DFT results

Q: What does G0W0 with spin-orbit coupling give for α-Zn2V2O7 (space group C2/c)?
A: The theoretical band gap is 4.85 eV.